Crystal & Space group & System & Method & Remark & Result \\
\hline
amorphous InGaZnO_x (In/Ga/Zn molar ratio 1/3/2) & - & O atom (neighbours Ga at 1.87 Å (which has 4 O), Zn at 2.00 Å (5 O), In at 2.12 Å (5 O)), melt-quench model no. 1, without defects & HSE06 ΔSCF on r²SCAN geometries & not checked against measurements; a learned potential made the glass & oxygen 1s core-level binding energy minus its mean value in the film without defects -0.10 eV \\
zinc blende GaP & F-43m & nitrogen incorporated on the phosphorus sublattice (NP), 0 charge state, Td symmetry & HSE06 at r²SCAN's lattice & - & average distance between the defect N and its 4 neighbouring Ga atoms in a supercell of 64 lattice sites sampled at a single k-point 2.061 Å \\
solid Hf(C12H14NO)2(NMe2)2 (C12H14NO has SMILES CC([O-])=CC(C)=Nc1ccc(C)cc1) & - & crystalline molecular solid, P21/c symmetry, primitive-cell Z = 4 & r²SCAN+rVV10//rev-vdW-DF2 & the same calculation in rev-vdW-DF2 missed its lab check on differences between like compounds & sublimation energy at 0 K without ZPE 176.0 kJ/mol; latent heat of sublimation at 298 K, estimated by subtracting 2RT from the static energy 171.0 kJ/mol \\
Y3InC & Pm-3m & r2SCAN structure & LAK + Boltzmann transport with a constant mean free path & the same calculation in r2SCAN missed its lab check; its Fermi surface is small, so slight doping could change this greatly & nH(295 K) from the magnitude of the mean Hall coefficient 0.0392 ×10²² cm⁻³; μH/λ at 295 K (mean free path λ in nm) 7.20 cm²/Vs \\
reaction Ti(N(CH3)2)2* → Ti(N(CH3)2)* + N(CH3)2* on Si-terminated C49-TiSi2(021) (axes a < c < b) & - & - & harmonic transition-state theory on RPBE//rev-vdW-DF2 & - & 200 °C forward rate constant, log10(k/s⁻¹) 12.9; 300 °C forward rate constant, log10(k/s⁻¹) 12.9; 400 °C forward rate constant, log10(k/s⁻¹) 13.0; log10(k_rev/s⁻¹) at 300 °C, per site at unit coverages 9.5 \\
gas-phase dissociative electron attachment e⁻ + PhCN → Ph + CN⁻ & - & parent molecule: benzonitrile & r²SCAN-D4//ωB97X-D3(BJ) & not checked against measurements & thermodynamic threshold energy at 0 K 1.81 eV \\
OH/H-terminated Si(100)-(2×1) (one of each per dimer, all OH on the same side of the dimer row) & - & surface Si atom (bonded to 3 Si, and to O of the adsorbate; 4.2 Å below the adsorbate-free surface's top heavy atom; one of 4 alike) beside reacted RuO4 (split into O2Ru (on Si) and 2 × O (on Si)), θ = 0.85 nm⁻² & PBEsol ΔSCF on r²SCAN+rVV10 geometries & its lab check passed, but had no case like this; other products may be lower & silicon 2p3/2 ionisation energy referred to the adsorbate-free surface's vacuum level after calibration against a single measured line 104.29 eV; Si 2p3/2 binding energy shift relative to the substrate peak 0.58 eV \\
sinoite (Si2N2O) & - & vacancy–hydrogen defect pair (V_N–H_i), charge -1, spin 1/2, about C1 symmetry, nucleus: Si with 1 O at 1.68 Å, 2 N at 1.78 to 1.80 Å and 1 Si at 2.52 Å, 2.69 Å from the atom with the most spin & PBEsol on HSE06 geometries & this charge is never the stable one; the isotropic part lacks core polarization & Fermi-contact hyperfine coupling a for silicon-29 -104 MHz; ²⁹Si dipolar hyperfine coupling T (A∥ = a_iso + 2T) -15.9 MHz \\
gas-phase reaction GeMe2F2 → GeMe2F + F & - & - & r²SCAN-D4//PBE0-D3(BJ) & - & bond dissociation enthalpy (BDE) at 298 K 550.1 kJ/mol \\
amorphous InGaZnO_x (In/Ga/Zn molar ratio 1/1/2) & - & Ga atom (bonded to 4 O at 1.81 to 1.89 Å) (the higher in coupling of 2 such), melt-quench model no. 2, without defects & HSE06 on r²SCAN geometries & such values missed their lab check; a learned potential made the glass & quadrupole interaction constant C_Q of the ⁷¹Ga nucleus -12.0 MHz \\
transition state on the gas-phase abstraction pathway from MoOCl3 + H to MoOCl2 + HCl & - & on the triplet potential energy surface & ωB97X-D3(BJ) & - & imag. freq. (abs. value) 1170 1/cm; total Hirshfeld charge of the reactant 1 fragment -0.03 e; Nα − Nβ on the first reactant fragment 1.35 \\
amorphous InGaZnO_x (In/Ga/Zn molar ratio 10/1/1) & - & In atom (bonded to 6 O; 2.88 Å from the defect) at interstitial H (charge -1; as H on metal; nearest metals In at 1.9 Å, In at 2.3 Å, In at 2.9 Å, Ga at 3.1 Å and Ga at 3.4 Å) & HSE06 on r²SCAN geometries & such values missed their lab check, which had only other elements; a learned potential made the glass; usually not the lowest form at this charge & quadrupole coupling constant C_Q of ¹¹⁵In 223 MHz \\
amorphous InGaZnO4 with 6.9 OH per nm² & - & reaction [C4H9S]* + Ru(tmm)(CO)3 → [C4H9S]Ru(tmm)(CO)2* + CO (Ru(tmm)(CO)3 = tricarbonyl(trimethylenemethane)ruthenium) at a full inhibitor layer of butanethiol (bound by BuSH + OH* → C4H9S* + H2O; 5.2 per nm²), less one molecule per cell,, 1.16 nm² cell & r²SCAN+rVV10 & not checked against measurements; an unconfirmed saddle; one patch of a glass that a learned potential made; the slab has a lower form & saddle-point energy relative to the isolated reactants 1.67 eV; Ea from the adsorbed state 2.16 eV \\
the gas-phase dissociation ZnMe(O2CH) → ZnMe + O2CH & - & - & PBE0-D3(BJ)//ωB97X-D3(BJ) & not checked against measurements & 0 K bond dissociation energy 4.42 eV \\
gas-phase dissociative ionization e⁻ + SiMe3(StBu) → SiMe2(StBu) + CH3⁺ + 2 e⁻ & - & - & PBE0-D3(BJ)//ωB97X-D3(BJ) & not checked against measurements & thermodynamic threshold energy at 0 K 13.63 eV \\
gas-phase dissociation AlH(OMe)⁻ → AlH + OCH3⁻ & - & - & ωB97M-V//ωB97X-D3(BJ) & not checked against measurements & fragmentation energy at 0 K 2.98 eV \\
SiMe3Cl adsorbed on hydroxylated monoclinic HfO2(001), with 7.6 bridging OH per nm² & - & molecular adsorbate, areal density 0.95 nm⁻² & r²SCAN+rVV10 & not checked against measurements; at best metastable, as a reacted form is lower in r2SCAN+rVV10 & adsorption energy (negative if bound) -0.66 eV \\
electron-impact cracking of FeCl2(CO) gas to FeCl2⁺ + CO + 2e⁻ & - & - & B2GP-PLYP-D3(BJ)//ωB97X-D3(BJ) & not checked against measurements & thermodynamic threshold energy at 0 K 10.79 eV \\
c-Si (Fd-3m) at a substitutional Sn doping level of 3.9×10²⁰ cm⁻³ (atomic fraction 0.781%) & - & periodically doped with neutral impurities, r2SCAN cell parameters from before doping, excluding SOC & TASK on r²SCAN geometries & the same calculation in HSE06 missed its lab check & calculated change in the gap between the host-like VBM and CBM on doping -0.023 eV \\
4H-SiC & - & iodine incorporated on the carbon sublattice (IC), polytype: 4H, site: C (hexagonal), charge: +3 e & HSE06 (partly with r²SCAN force constants) + T-matrix & not checked against measurements; the defect's scattering is probably a little low; a weak resonance can come from the cell's size; from a small supercell, whose images affect the defect strongly & phonon-scattering resonance frequency f_res 4.0 THz \\
elementary step SiCl4* → SiCl3* + Cl* at the Co/Si-terminated (110) surface of CoSi2 & - & - & optB88-vdW//rev-vdW-DF2 & the same calculation in rev-vdW-DF2 missed its lab check; the saddle is mainly another motion than the bond's breaking & forward barrier Ea,fwd, referenced to the adsorbed reactant 0.51 eV; Ea,app (from the gas-phase reactant) -0.03 eV \\
Mn on the Al site at the (112)[1-10] symmetric tilt grain boundary in θ-CuAl2 & - & substitutional at an Al site 0.9 Å from the GB plane, one solute per 0.83 nm² & r2SCAN & not checked against measurements & energy change on moving the solute from a substitutional site in bulk CuAl2 to the segregation site -0.46 eV \\
BaZrO3 crystallized in a perovskite lattice & - & single-domain C2/m film, (110) orientation, biaxial strain of 0%, a ≤ b in pseudocubic notation, fixed cell at 0 K & LDA & not checked against measurements; its symmetry isn't settled & average static dielectric constant 49.9; static k value in the film thickness direction 49.2; static k-value in the a direction 49.8; b-axis static dielectric constant 46.7; static εr along c 53.3 \\
single H adatom on the Mo(110) surface & - & - & transition-state theory on PBEsol with r²SCAN+rVV10's prefactor & the same calculation in r2SCAN+rVV10 missed its lab check on barriers & hopping rate per path in the easiest direction at 25 °C 1.8e+11 s⁻¹; hopping rate per path in the easiest direction at 100 °C 4.3e+11 s⁻¹ \\